Computed values

compound; space group; system; theory; remark; result
Ge6SeTe5; Cm, no. 8; (001) plane strained biaxially by -1%; DFT-LDA; -; "strain-induced change in total energy 1.210 meV atom⁻¹; mean in-plane stress (negative in compression) -0.755 GPa"
CdS; P63mc, no. 186; +1.5% strain along the [0001] axis, no transverse cell relaxation; MACE-MPA-0 (machine-learned potential); -; "strain-induced change in total energy 1.552 meV atom⁻¹; σ (uniaxial, tension positive) 1.250 GPa"
cubic LaAlO3; -; (111) plane strained biaxially by +1%; PET-OMAD-S (machine-learned potential); -; "strain-induced change in total energy 3.094 meV atom⁻¹; mean in-plane stress (negative in compression) 4.442 GPa"
WMoS4; -; sheet, -2% biaxial strain in its plane; DFT-LDA; -; "strain-induced change in total energy 13.46 meV atom⁻¹; average in-plane stress (tensile positive) -4.018 N/m"
Ba3Si6N2O12; P-3, no. 147; -2% uniaxial strain parallel to [1-100]; GGA-PBEsol; -; "strain-induced change in total energy 2.336 meV atom⁻¹; σ (uniaxial, tension positive) -2.555 GPa"
La3Sn4; Cmcm, no. 63; -1.5% uniaxial strain parallel to [010]; MACE-MPA-0 (machine-learned potential); -; "strain-induced change in total energy 1.612 meV atom⁻¹; σ (uniaxial, tension positive) -1.121 GPa"
GeSbSe; Pnna, no. 52; (001) plane strained biaxially by -1.5%; PET-OMAD-S+D3(BJ) (machine-learned potential); -; "strain-induced change in total energy 2.480 meV atom⁻¹; mean in-plane stress (negative in compression) -1.020 GPa"
Ga2NAs; P-4m2, no. 115; shear strain of +3.38% between the [100] and [001] directions; DFT-LDA; -; "strain-induced change in total energy 4.047 meV atom⁻¹; shearing stress (τ) 2.360 GPa"
L12 Fe3Pt; -; +1% uniaxial strain parallel to [001]; MEAM (force field); -; "strain-induced change in total energy 0.322 meV atom⁻¹; σ (uniaxial, tension positive) 0.841 GPa"
beta-BiI; C2/m, no. 12; (100) plane strained biaxially by +2.4%; DFT-LDA; -; "strain-induced change in total energy 4.904 meV atom⁻¹; mean in-plane stress (negative in compression) 0.811 GPa"
D022 TaAl3; I4/mmm, no. 139; -2% uniaxial strain parallel to [110]; PET-OMat-S (machine-learned potential); -; "strain-induced change in total energy 5.663 meV atom⁻¹; σ (uniaxial, tension positive) -5.809 GPa"
Ag6InSn; P4/mmm; -2% uniaxial strain along [001]; SevenNet-0 (machine-learned potential); -; "strain-induced change in total energy 0.752 meV atom⁻¹; σ (uniaxial, tension positive) -0.610 GPa"
WC; Fm-3m, no. 225; (110) plane strained biaxially by -1.5%; MACE-MPA-0 (machine-learned potential); -; "strain-induced change in total energy 6.530 meV atom⁻¹; mean in-plane stress (negative in compression) -7.080 GPa"
BiSbSTe2; R3m, no. 160; (0001) plane strained biaxially by +1%; PET-MAD-S 1.6+D3(BJ) (machine-learned potential); -; "strain-induced change in total energy 1.489 meV atom⁻¹; mean in-plane stress (negative in compression) 0.738 GPa"
HfNbSi2O8; P2, no. 3; -3.6% strain along the [100] axis, no transverse cell relaxation; GGA-PBE; doubtful; strain-induced change in total energy 10.31 meV atom⁻¹
ordered In0.5Ga0.5N; R3m, no. 160; (0001) plane strained biaxially by -3.6%; GFN1-xTB (tight binding); -; "strain-induced change in total energy 20.42 meV atom⁻¹; mean in-plane stress (negative in compression) -6.433 GPa"
Hg2SSe; P3m1; -3% biaxial strain in the (0001) plane, other dimensions held; SevenNet-0 (machine-learned potential); -; "strain-induced change in total energy 17.16 meV atom⁻¹; mean in-plane stress (negative in compression) -3.347 GPa"
Ge2SSe; -; sheet, +1.2% biaxial strain in its plane; GGA-PBEsol; -; "strain-induced change in total energy 2.019 meV atom⁻¹; average in-plane stress (tensile positive) 0.760 N/m"
YSc2InN4; Pmm2, no. 25; (001) biaxial strain, ε_∥ = +2.4%, ε_⊥ = 0; GGA-PBE; -; "strain-induced change in total energy 17.84 meV atom⁻¹; mean in-plane stress (negative in compression) 9.409 GPa"
Ga2TeSe; R-3m; -1% biaxial strain in the (11-20) plane; PET-OMat-S (machine-learned potential); -; "strain-induced change in total energy 0.968 meV atom⁻¹; mean in-plane stress (negative in compression) -0.662 GPa"
SnSi2Ge3; P3m1, no. 156; -1% uniaxial strain parallel to [0001]; r²SCAN; -; "strain-induced change in total energy 1.132 meV atom⁻¹; σ (uniaxial, tension positive) -1.535 GPa"
Janus SnSSe; P3m1; +1% biaxial strain in the (0001) plane, other dimensions held; PBE+D3(BJ); -; "strain-induced change in total energy 2.114 meV atom⁻¹; mean in-plane stress (negative in compression) 1.382 GPa"
SnSi5; Imm2, no. 44; (001) plane strained biaxially by -1%; PET-OMAD-S (machine-learned potential); -; "strain-induced change in total energy 1.623 meV atom⁻¹; mean in-plane stress (negative in compression) -1.196 GPa"
Nb2MoO6; P42/mnm, no. 136; -0.75% uniaxial strain parallel to [001]; PET-OMat-S (machine-learned potential); doubtful: it relaxed to a cell whose proportions differ from the given one's by over 8%; "strain-induced change in total energy 0.248 meV atom⁻¹; σ (uniaxial, tension positive) -0.939 GPa"